First-principles data

amorphous SiO<sub>2</sub> surface with an OH density of 4.1 nm⁻², reaction O-H* + AlMe3 → O-AlMe2* + CH4 (AlMe3 = trimethylaluminium) at a full inhibitor layer of bis(dimethylamino)dimethylsilane (bound by SiMe2(NMe2)2 + H* → SiC4H12N* + C2H7N; 2.1 per nm²), 1.45 nm² cell, gas at 10 Pa
functional: transition-state theory on rev-vdW-DF2//r²SCAN+rVV10
remark: not checked against measurements; one patch of a glass that a learned potential made; the slab has a lower form; with estimated vibrations
Arrhenius activation energy of the surface reaction starting from the adsorbed state at 250 °C: 1.31 eV
log10(k/s⁻¹) from the adsorbed state at 250 °C: 0.5
decadic logarithm of the reverse reaction rate constant, k in s⁻¹, at 250 °C: -4.4
log10 of the reaction probability per surface collision at 250 °C: -7.9